Calculated properties

tetragonal distrontium iridium tetroxide in I4/mmm, (110) surface / DFT-r2SCAN / work function: 4.37 eV
hexagonal ordered Hf₀.₇₅Zr₀.₂₅N in P6₃/mmc, (10-10) surface / DFT-PBEsol / work function: 2.83 eV
orthorhombic Fe₂Rh₅Si in Pbam, (201) surface / DFT-r2SCAN / work function: 4.77 eV
tetragonal pentatungsten trisilicide in I4/mcm, (111) surface / DFT-r2SCAN / work function: 4.53 eV
orthorhombic TmNiC₂ in Amm2, (100) surface, without spin polarization / DFT-r2SCAN / work function: 3.31 eV
monoclinic Hf₂CoP in P2₁/m, (012) surface, without spin polarization / DFT-r2SCAN / work function: 3.95 eV
CaZrNi2As2 in P-3m1, (01-12) surface, no spin / r²SCAN+rVV10 / work function: 4.05 eV
cubic Zr₃Al₂N in P4₁32, (110) surface / DFT-r2SCAN / work function: 3.82 eV
orthorhombic BaIrAs₂ in Cmcm, (131) surface / r²SCAN+rVV10 / work function: 3.50 eV
rhombohedral Hf₂V₃Co in R-3m, (01-15) surface, without spin polarization / DFT-r2SCAN / work function: 3.86 eV
tetragonal In₄BiTe₂ in I4₁/amd, (101) surface / r²SCAN+rVV10 / work function: 4.20 eV
Tb2Pt9Ge3 in C2/c, (100) surface / DFT-r2SCAN / work function: 4.80 eV
tetragonal Pd₅HgSb in P4/mmm, (100) surface / DFT-r2SCAN / work function: 4.66 eV
Ti5P3 in Pnma, (010) surface / DFT-r2SCAN / work function: 4.01 eV
hexagonal Pd₂HfGa in P6₃/mmc, (10-13) surface / DFT-r2SCAN / work function: 4.18 eV
Chevrel-phase NaMo₆Se₈, (10-11) surface / DFT-r2SCAN / work function: 4.66 eV